At the r2SCAN level, B2 TiRu shows a density of electronic states g(E) within roughly 0.2 eV on either side of the Fermi level of 0.237 states/eV per atom and a mean Fermi velocity ⟨vF⟩ of 6.653 10⁵ m/s.
According to revPBE, LaAuGe [#186] (ε_[0001] = +0.8%, uniaxial) (remark: doubtful) has a density of electronic states g(E) within roughly 0.2 eV on either side of the Fermi level of 0.283 states/eV per atom.
According to PBEsol, B2 ZrRu [Pm-3m] (at 4 GPa) has a density of electronic states g(E) within roughly 0.2 eV on either side of the Fermi level of 0.304 states/eV per atom, a mean Fermi velocity ⟨vF⟩ of 7.159 10⁵ m/s, an unscreened plasma energy averaged over polarisation directions of 5.123 eV and a direction-averaged ρλ of 14.97 10⁻¹⁶ Ω m².
At the r2SCAN level, rock-salt ScSb (3 GPa) shows a density of electronic states g(E) within roughly 0.2 eV on either side of the Fermi level of 0.147 states/eV per atom.
According to LAK, ZrSiTe [P4/nmm] (remark: doubtful) has a density of electronic states g(E) within roughly 0.2 eV on either side of the Fermi level of 0.072 states/eV per atom.
According to r2SCAN, rock-salt LaS has a density of electronic states g(E) within roughly 0.2 eV on either side of the Fermi level of 0.551 states/eV per atom, a mean Fermi velocity ⟨vF⟩ of 7.277 10⁵ m/s, a GH of 42.75 GPa, a Young's modulus E in the Hill approximation of 109.8 GPa, a C11 of 201.4 GPa and a C12 of 26.35 GPa.
According to LDA (VWN), ScAu2 [#139] has a density of electronic states g(E) within roughly 0.2 eV on either side of the Fermi level of 0.358 states/eV per atom and a mean Fermi velocity ⟨vF⟩ of 5.736 10⁵ m/s.
At the PBE level, A15 Nb3Sn [#223] shows a density of electronic states g(E) within roughly 0.2 eV on either side of the Fermi level of 1.474 states/eV per atom.